Simulation summary

RPBE run on MoSi2 [I4/mmm], iron replacing silicon (remark: not checked against measurements) finished: formation energy above that of the most favorable Fe site, at the Mo-rich extreme where the formation energy of a native defect falls to zero = 0.00 eV, formation energy above that of the most favorable Fe site, at the Si-rich extreme where the formation energy of a native defect falls to zero = 5.15 eV, ΔEf relative to the most stable Fe site (midpoint chemical potentials) = 1.13 eV
RPBE run on TiSi2 [Fddd], iron replacing titanium, with a the shortest axis and c the longest (remark: not checked against measurements; it's magnetic in only some functionals) finished: formation energy above that of the most favorable Fe site, at the Ti-rich extreme where the formation energy of a native defect falls to zero = 0.96 eV, formation energy above that of the most favorable Fe site, at the Si-rich extreme where the formation energy of a native defect falls to zero = 0.00 eV, ΔEf relative to the most stable Fe site (midpoint chemical potentials) = 0.00 eV